Calculated properties

At the hybrid DFT (HSE06) level, a defect pair of B replacing Si and Ti replacing Hf in hafnium silicate (HfSiO₄) (I4₁/amd, no. 141) (charge 0, spin 1/2, about Cs symmetry, nucleus: Hf with 8 O at 2.09 to 2.31 Å, 2.31 Å from the atom with the most spin) (remark: hardly checked against measurements for such a metal; a lower, rearranged state exists; the isotropic part lacks core polarization) shows an isotropic ¹⁷⁷Hf hyperfine coupling a of -14.1 MHz and an axial ¹⁷⁷Hf hyperfine coupling b (A∥ = a + 2b) of -0.57 MHz.

According to PBEsol ΔSCF on r2SCAN geometries, an O atom (bonded to 2 Si at 1.62 to 1.65 Å with an angle of 127°; 2.8 Å from the defect's centre; 4.3 Å into the amorphous SiO2 from the electrode's outer plane) at N on O's site (1.9 Å into the amorphous SiO2 from the electrode's outer plane) in a stack of amorphous SiO₂ capacitor with TiN(001) electrodes and 1.7 excess O atoms per nm² (remark: atoms' shifts narrowly missed their lab check; one small model of the interface) has a core-level O 1s binding-energy shift (relative to the same atom without the defect) of -0.47 eV, an initial-state part of the O 1s shift (relative to the same atom without the defect) of -0.36 eV and a final-state (screening) part of the O 1s shift (relative to the same atom without the defect) of -0.11 eV.

According to HSE06 on r2SCAN geometries, the 96 O atoms in a-InZnO (In:Zn = 2:1) (quenched structure 3, no defects) (remark: such values missed their lab check; a learned potential made the glass) has a mean size of the quadrupole coupling C_Q of ¹⁷O (over all) of 2.78 MHz, a mean size of the quadrupole coupling C_Q of ¹⁷O (over the 23 bonded to 3 metals) of 4.11 MHz and a mean size of the quadrupole coupling C_Q of ¹⁷O (over the 72 bonded to 4 metals) of 2.36 MHz.

According to PBEsol on HSE06 geometries, Ir on Ti's site in tetragonal SrTiO3 (I4/mcm) (charge +2, spin 3/2, about C1 symmetry) (remark: some of the distortion may be the host's own) has a net spin on all the Ir atoms of 1.37 electrons, a net spin on all the O atoms of 1.53 electrons, a net spin on all the Sr atoms of 0.04 electrons and a net spin on all the Ti atoms of 0.05 electrons.

At the HSE06 on r2SCAN geometries level, an O atom (bonded to 4 In at 2.12 to 2.33 Å) in a-InGaO (In:Ga = 1:1) (quenched structure 6, no defects) (remark: such values missed their lab check; a learned potential made the glass) shows a quadrupole coupling C_Q of ¹⁷O of 0.72 MHz.

According to ωB97X-D3(BJ), an intermediate of the gas-phase ligand exchange Nb((CH3)3CN)(N(CH3)2)3 + Al(CH3)2Cl → Nb((CH3)3CN)(N(CH3)2)2Cl + Al(N(CH3)2)(CH3)2 (singlet state, after bond formation but before bond cleavage) has an entropy at 298 K and 1 bar relative to the separated reactants of -212.1 J/(mol K) and a total Hirshfeld charge on the first reactant's atoms of 0.19 e.

According to HSE06 ΔSCF on r2SCAN geometries, a Zn atom (neighbours O at 1.95, 1.96 and 2.03 Å; H at 1.60 Å; nearest metal Zn at 2.69 Å; 1.6 Å from the defect) at interstitial H (charge -1; as H on metal; nearest metals Zn at 1.6 Å, In at 1.8 Å, Zn at 2.4 Å, Zn at 2.9 Å and Zn at 3.1 Å) in a-InZnO (In:Zn = 1:2) (remark: not checked against measurements; a learned potential made the glass; usually not the lowest form at this charge; without the cell's charged background, about 0.2 eV higher per unit of positive charge) has a core-level Zn 2p binding-energy shift (relative to its element's mean in the defect-free film) of 0.07 eV.

At the r2SCAN+rVV10 level, the reaction Hf* + F* + Sn(acac)2(g) → Hf(acac)* + SnF(acac)(g) at a top Hf atom (originally bonded to 6 F) on HfF4(-111) (1.78 nm² cell) (remark: not checked against measurements) shows a reaction energy of the ligand's uptake of -1.10 eV.

According to RPBE-D3(0) on r2SCAN+rVV10 geometries, one Br atom on free-standing graphene with a Stone-Wales defect (at the transition state for passing through) (remark: bonds of the sheet break open) has a net spin moment of 1 μB.

At the B2GP-PLYP-D3(BJ)//ωB97X-D3(BJ) level, the gas-phase dissociation Sc(SMe)3 → Sc(SMe)2 + SMe (remark: not checked against measurements) shows a bond dissociation energy at 0 K of 3.92 eV.

According to r2SCAN on r2SCAN+rVV10 geometries, a surface Co atom (bonded to 9 Co, and to Cl and Hf of the adsorbate; 0.1 Å above the adsorbate-free surface's top heavy atom; one of 2 alike) beside intact adsorbed HfCp2Cl2 on bare Co(0001) (coverage 1.19 per nm²) has a Bader charge of Co (ground state) of -0.05 e, a Bader charge of Co (with the core hole, counting its charge) of -0.13 e, a local spin moment of Co (ground state) of 1.79 μB and a local spin moment of Co (with the core hole) of 0.43 μB.

At the DFT (r2SCAN) level, a defect pair of Ge replacing Si and a C monovacancy in 4H-silicon carbide (Si_h–C_k site pair, total magnetization 1 μ_B (q = +1) and 0 μ_B (q = 0)) (remark: from an extrapolated curve; such barriers missed their lab check, and real ones can be far lower) shows a classical capture barrier from the configuration-coordinate curves (electron capture at charge +1) of 0.24 eV and a classical capture barrier from the configuration-coordinate curves (hole capture at charge 0) of 0.30 eV.

According to r2SCAN+rVV10//rev-vdW-DF2, the reaction CH3NH* → CH3* + NH* on Mo/Si-terminated tetragonal MoSi2(110) (remark: the same calculation in rev-vdW-DF2 missed its lab check) has an activation barrier from the adsorbed reactant of 1.60 eV.

At the r2SCAN ΔSCF level, a Ga atom (neighbours O at 1.82, 1.84 and 1.85 Å; H at 1.62 Å; nearest metal Ga at 3.11 Å; 1.62 Å from the defect) at an O vacancy holding one H (charge -1; as H on metal; the missing O was bonded to 3 Ga; nearest metals Ga at 1.8 Å, Ga at 1.8 Å, Ga at 2.5 Å, Ga at 3.4 Å and Ga at 3.7 Å) in a-GaZnO (Ga:Zn = 5:1) (remark: not checked against measurements; a learned potential made the glass; metals trap two of the electrons; without the cell's charged background, about 0.2 eV higher per unit of positive charge) shows a core-level Ga 2p binding-energy shift (relative to its element's mean in the defect-free film) of -0.05 eV.

According to r2SCAN+rVV10, the etch step (*GeH)(*Si)2SiH + H(g) → (*GeH)(*Si)SiH2 + *Si• (H• breaking the Si-Si back bond) on H-covered Si₀.₅Ge₀.₅(100) surface (2×1, 1 H on each dimer atom) (at a site with one Si that starts bonded to H at 1.49, Si at 2.35, Si at 2.36 and Ge at 2.46 Å, whose 2.36 Å bond breaks, 1.22 nm² cell) (remark: its k-points omit Γ, so the gap may be too wide; one random arrangement of the alloy) has a highest occupied level of the slab (before the step, relative to vacuum) of -5.06 eV and a lowest unoccupied level of the slab (before the step, relative to vacuum) of -3.38 eV.

According to r2SCAN+rVV10//rev-vdW-DF2, CH₃CH₂CH on Rh(100) (remark: the same calculation in rev-vdW-DF2 missed its lab check) has a formation energy (against CH4(g) and H2(g)) of 1.57 eV.

According to r2SCAN+rVV10, the band of the O-H stretch of OH bonded to In (one mode per cell) at the reacting site after the step In-O-H* + HfCl4 → In-O-HfCl3* + HCl (earlier: InMe3 binds at O-H and loses Me as CH4, then H2O replaces the grafted group's Me with OH, releasing CH4 (twice)) on α-cristobalite SiO₂(101) surface with 4.9 single silanol groups per nm² (1.6 nm² supercell) (remark: the product may have lower forms) has a mean length of the stretching bonds of 0.961 Å and a Cartesian force constant between the bond's two atoms (along the bond) of 50.4 eV/Å².

At the harmonic transition-state theory on r2SCAN+rVV10//rev-vdW-DF2 level, the reaction CH2CHCH2O* + O* → CH2CHCHO* + OH* on Ni(111) (remark: the same calculation in rev-vdW-DF2 missed its lab check on barriers) shows a log10 of the forward rate constant in s⁻¹ (200 °C, per site at unit coverages) of 0.2, a log10 of the forward rate constant in s⁻¹ (300 °C, per site at unit coverages) of 2.4, a log10 of the forward rate constant in s⁻¹ (400 °C, per site at unit coverages) of 4.1 and a log10 of the backward rate constant in s⁻¹ (300 °C, per site at unit coverages) of -0.4.

According to r2SCAN on HSE06 geometries, a defect pair of Y replacing Al and an Al monovacancy in aluminum nitride (AlN) (charge 0, spin 3/2, about Cs symmetry, nucleus: Al with 4 N at 1.87 to 1.89 Å, 1.87 Å from the atom with the most spin, mean of 2 alike) has a quadrupole coupling eQVzz/h of ²⁷Al of -3.18 MHz and a net spin on the atom (in its Voronoi cell) of -0.002 electrons.

According to r2SCAN+rVV10//rev-vdW-DF2, the reaction SiFN(CH3)2* → N(CH3)2* + SiF* on Ni/Si-terminated NiSi(010) (axes b < a < c) (remark: not checked against measurements) has a reaction energy (each species adsorbed separately) of 0.21 eV.

According to hybrid DFT (HSE06), Ga_Si near the interface of an a-SiO₂ layer on a-InGaZnO₄ (model #2) (5.7 Å deep in the a-SiO₂ layer measured from interface 1, bonded to 4 O) (remark: one site in one model; this method missed its lab check) has an isotropic O-17 hyperfine coupling of the atom with the most spin (charge state 0) of -45.0 MHz.

According to r2SCAN+rVV10, a restructured amorphous Al₂O₃ surface bearing OH groups following uptake of 1.8 HF per nm² (surface unit cell of 1.11 nm²) (remark: a rebuilt layer, which a real surface needn't reach; one patch of a glass that a learned potential made) has a number of broken back bonds in the cell of 2.

According to ωB97X-D3(BJ), the transition state of the gas-phase protolysis Pt(CH3)2(cod) + HN(CH3)2 → Pt(N(CH3)2)(CH3)(cod) + CH4 (singlet path; cod: 1,5-cyclooctadiene) has a magnitude of the imaginary frequency of 1586 cm-1, a Pt-H distance (additional bond between the two reactants) of 2.05 Å, a Pt-H Mayer bond order (additional bond between the two reactants) of 0.12 and a total Hirshfeld charge on the first reactant's atoms of 0.11 e.

According to RPBE, Mg diffusion along the symmetric tilt grain boundary of hcp Ru with boundary plane (112̄1) and tilt axis [11̄00] (remark: the same calculation in r2SCAN missed its lab check) has an activation energy including any defect formation (along [1-100]) of 3.01 eV, an activation energy including any defect formation (along [11-2-6]) of 3.01 eV, an activation energy in the easiest direction minus the bulk's of -1.53 eV and an activation energy in the easiest direction minus the bulk's, plus the segregation energy of -2.08 eV.

According to rev-vdW-DF2//r2SCAN+rVV10, the reaction Sn(Me2amd)2* + H(Me2amd)(g) → Sn(Me2amd)3* + H* (on O) (Me2amd = N,N'-dimethylacetamidinate) at a top Sn atom (originally bonded to 5 O) on bare r-SnO₂(110) (r = rutile) (surface unit cell of 1.29 nm²) (remark: not checked against measurements; a state may be metastable; sensitive to the slab's thickness) has a reaction energy of the ligand's uptake of 0.07 eV.

At the ωB97M-V/SMD//B3LYP-D4 level, TS-1 of Si-Si bond breaking by HF in the silicon model cluster SiH₂(SiH₃)-SiH₃ in aqueous solution (6 further explicit waters, etchant at 1 mol/L, associative path; at this point: Si-F forms and 2 H transfers) shows a Si-Si Wiberg bond order (bond to the leaving group) of 0.91, an intrinsic atomic orbital charge on the central Si of 0.39 e, an intrinsic atomic orbital charge on the leaving Si of 0.27 e and a Si-F Wiberg bond order (forming bond) of 0.16.

According to r2SCAN ΔSCF on r2SCAN+rVV10 geometries, a Ga atom (bonded to 2 C, and to N of the surface) of intact adsorbed GaEt3 on bare (0001)-oriented β-Si₃N₄ surface (coverage = 0.67/nm2) (remark: not checked against measurements; the surface is metastable, as it has a lower form; partly dissociated, with a bond stretched by over 18%; at best metastable, as a reacted form is lower) has a core-level Ga 2p3/2 binding-energy shift (relative to Ga bonded to 3 C in gaseous GaEt3) of 0.55 eV, an initial-state part of the Ga 2p3/2 shift (relative to Ga bonded to 3 C in gaseous GaEt3) of 1.78 eV and a final-state (screening) part of the Ga 2p3/2 shift (relative to Ga bonded to 3 C in gaseous GaEt3) of -1.23 eV.

According to rev-vdW-DF2, SiH₃CH₃ on Co/Si-terminated CoSi(100) with 3.4 preadsorbed CH₂CHCH₂ per nm² (1.17 nm² surface supercell) (remark: this method missed its lab check on clean surfaces; the layer rearranges into a higher form than its reference, and a lower one may exist; it may split as it lands) has a change in adsorption energy from the clean surface (positive if weaker) of 0.52 eV.

At the r2SCAN + T-matrix and Boltzmann transport level, Na on B's site in cubic BAs (F-43m) (charge -2, Na relaxed off the site, like an interstitial beside a vacancy, no free-carrier scattering, 1e20 defects/cm³) (remark: this method missed its lab check on dopants that give free carriers) shows a mean phonon-defect scattering rate (1.5 THz) of 1.7 ns⁻¹, a mean phonon-defect scattering rate (2 THz) of 9.0 ns⁻¹, a mean phonon-defect scattering rate (3 THz) of 79 ns⁻¹, a mean phonon-defect scattering rate (4 THz) of 140 ns⁻¹, a mean phonon-defect scattering rate (6 THz) of 100 ns⁻¹ and a mean phonon-defect scattering rate (8 THz) of 99 ns⁻¹.

According to HSE06 on r2SCAN+rVV10 geometries, P21/c Hf₀.₅Zr₀.₅O₂ with 6.25% of the cations replaced by Ge and 6.25% by Ce (relaxed lattice parameters and positions (zero stress), one Hf₁₄Zr₁₄Ge₂Ce₂O₆₄ SQS, no configurational averaging) (remark: not checked against measurements) has an energy relative to the polar Pca21 phase of -50.8 meV per formula unit.

At the DFT (LDA) level, La-doped antipolar Pbca HfO₂ (La on 12.5% of cation sites, compensating vacancies on 3.12% of O sites) with the dopants filling adjacent cation planes normal to the polar-phase b axis one after another (fully relaxed Hf₂₈La₄O₆₂ supercell) (remark: not checked against measurements) shows an energy relative to the polar Pca21 phase of -12.3 meV per formula unit.

According to hybrid DFT (HSE06), Se replacing O in monoclinic hafnia (P2₁/c, no. 14) (charge +3, spin 1/2, on the O site with 3 Hf at a mean 2.08 Å, about C1 symmetry, nucleus: O with 3 Hf at 2.07 to 2.16 Å, 2.53 Å from the atom with the most spin) (remark: this charge is never the stable one) has an isotropic ¹⁷O hyperfine coupling a of -36.8 MHz, an axial ¹⁷O hyperfine coupling b (A∥ = a + 2b) of -18.2 MHz, a quadrupole coupling eQVzz/h of ¹⁷O of 1.63 MHz, a field-gradient asymmetry η of 0.75, a net spin on the atom (in its Voronoi cell) of 0.113 electrons and a net s spin on the atom (in its PAW sphere) of 0.005 electrons.